DFT results

Sn at the (10-12)[1-210] symmetric tilt grain boundary in hcp Ru, substituting for Ru, 2.92 solute atoms per nm² by r2SCAN -> shortest Sn-Ru distance 2.64 Å, Bader charge of the Sn solute 0.63 e, expansion normal to the boundary, relative to the clean one 0.15 Å
dissociative attachment process e + C₂HF → H + C₂F⁻ in the gas phase, parent molecule: fluoroacetylene by PBE0-D3(BJ)//ωB97X-D3(BJ) (remark: not checked against measurements) -> thermochemical threshold energy at 0 K 2.55 eV
Si_Al at the Σ3 (111)[11̄0] STGB in CsCl-type RhAl, area per solute atom of 0.61 nm² by RPBE (remark: not checked against measurements) -> segregation energy from a substitutional site in bulk RhAl (negative if bound) (most stable site) -0.60 eV
one Re atom on free-standing monolayer 1H-MoS2 with a vacancy of one Mo and three of its S neighbours (cut from the upper face), where it lands from above by r²SCAN+rVV10 (remark: this method missed its lab check) -> height above the sheet's mid-plane -0.11 Å
nitrogen substituting for oxygen in amorphous indium zinc oxide with In:Zn = 1:5, charge 0, with N bonded to Zn at 1.91 Å, Zn at 2.04 Å, Zn at 2.05 Å, In at 2.42 Å by r2SCAN (remark: a learned potential made the glass) -> Bader charge of that N -1.21 e
gas-phase reaction HfI(OMe)3 → Hf(OMe)3 + I by a collision-limit estimate on r²SCAN-D4//PBE0-D3(BJ) (remark: not checked against measurements) -> log10 of an upper bound on the high-pressure rate constant in s⁻¹ (200 °C) -21.8, log10 of an upper bound on the high-pressure rate constant in s⁻¹ (300 °C) -14.7, log10 of an upper bound on the high-pressure rate constant in s⁻¹ (400 °C) -9.7
gaseous BCl(PH3), name: chloro(phosphine)boron by ωB97M-V//ωB97X-D3(BJ) (remark: a ground state's spin is unsure; the neutral has a lower form) -> change in the cation's energy on relaxing from the neutral's geometry -2.10 eV
non-crystalline In-Zn oxide of metal composition In:Zn = 1:1, Zn atom (bonded to 4 O; 2.39 Å from the defect) at interstitial H (charge -1; as a hydroxyl; nearest metals Zn at 2.4 Å, Zn at 2.6 Å, Zn at 2.7 Å, Zn at 2.7 Å and Zn at 2.9 Å) by HSE06 on r²SCAN geometries (remark: such values missed their lab check; a learned potential made the glass; it may ionize in a larger cell; metals trap two of the electrons, and in HSE06 such forms are almost never as stable as charge +1; includes a lasting rearrangement of the glass) -> quadrupole coupling C_Q of ⁶⁷Zn 18.0 MHz
InGaZnO₄ (amorphous, bare surface), C atom (in CH3; bonded to 3 H, and to 2 Zn of the surface) of the adsorbed product of the step AlMe2* → AlMe* + Me* (earlier: AlMe3 monomer dissociates at its bond to Me), adsorbate coverage of 0.86 per nm² by r²SCAN+rVV10 (remark: one small patch, and a learned potential made the glass; the product may have lower forms) -> shortest bond length C-H 1.09 Å, longest bond length C-H 1.10 Å, shortest bond length C-Zn (to the surface) 2.04 Å, longest bond length C-Zn (to the surface) 2.22 Å, height above the adsorbate-free surface's top heavy atom 0.4 Å
solution-phase reaction Br₂ + Al(OH)₂(SbH₂)(H₂O) → SbH₂Br + AlBr(OH)₂(H₂O) (solvent: water), 1 M in pure H2O, no dissociation, no explicit solvent waters by ωB97M-V/C-PCM//B3LYP-D4 (remark: checked against only a few measurements) -> Gibbs energy of reaction at 25 °C -295.7 kJ/mol
fluorinated β-Ga2O3(010), with 11.6 F per nm², ligand transfer F* + HCl → Cl* + HF, which hands Cl to a top Ga atom (originally bonded to 3 F and 2 O), 1.37 nm² cell by rev-vdW-DF2//r²SCAN+rVV10 (remark: not checked against measurements; the surface is metastable, as it has a lower form) -> adsorption energy before reaction (negative if bound) -0.59 eV, reaction energy (from the separated reactants to the separated products) -0.38 eV, reaction energy (from the separated reactants to the adsorbed products, before desorption) -1.31 eV, desorption energy of the gaseous product 0.92 eV
clean W(110), reaction Mo(cht)(CO)3 → Mo(cht)(CO)2* + CO* (Mo(cht)(CO)3 = tricarbonyl(cycloheptatriene)molybdenum) at a full inhibitor layer of 3-hexyne (bound by hexyne → C6H9* + ½ H2; 3.4 per nm²), surface cell area 1.48 nm², p = 10 Pa by transition-state theory on rev-vdW-DF2//r²SCAN+rVV10 (remark: not checked against measurements; an unconfirmed saddle; with estimated vibrations) -> Arrhenius activation energy of the reaction from the adsorbed state (250 °C) 1.68 eV, log10 of the rate constant of the reaction from the adsorbed state in s⁻¹ (250 °C) -6.5, log10 of the forward rate per site in s⁻¹, ignoring the reverse reaction (250 °C) -16.4